Calculations on monoclinic Ta6Nb3Te2S3 in P2_1/m with DFT-r2SCAN yield a formation energy from the elements of -0.62 eV per atom. Calculations on orthorhombic Sr3Ir3Si2 in Pnma with DFT-r2SCAN yield a formation energy from the elements of -0.65 eV per atom. With DFT-r2SCAN, we obtain for monoclinic Sr3PtZn in P2_1/m a formation energy from the elements of -0.48 eV per atom. Calculations on hexagonal Hf4AlC3 in P6_3/mmc with DFT-r2SCAN yield a formation energy from the elements of -0.95 eV per atom. Calculations on orthorhombic Mg2NiRuGe2 in Ibam with DFT-r2SCAN yield a formation energy from the elements of -0.36 eV per atom. Calculations on tetragonal Sc4Co3Au in P4/mmm with DFT-r2SCAN yield a formation energy from the elements of -0.45 eV per atom. With r²SCAN+rVV10, we obtain for monoclinic Tl2TiBr2Cl4 in C2/m a formation energy from the elements of -1.52 eV per atom. With r²SCAN+U+rVV10, we obtain for trigonal CeMnInCl6 in P-31c a formation energy from the elements of -1.87 eV per atom. Calculations on Y6MgPd2 in Immm with DFT-r2SCAN yield a formation energy from the elements of -0.44 eV per atom. With r²SCAN+U+rVV10, we obtain for monoclinic Rb2TlCrBr6 in P2_1/c a formation energy from the elements of -1.39 eV per atom. With DFT-r2SCAN, we obtain for Nb6Mo5Ga in Immm a formation energy from the elements of -0.16 eV per atom. Calculations on monoclinic Zr4Pt2In5 in P2/m with DFT-r2SCAN yield a formation energy from the elements of -0.65 eV per atom.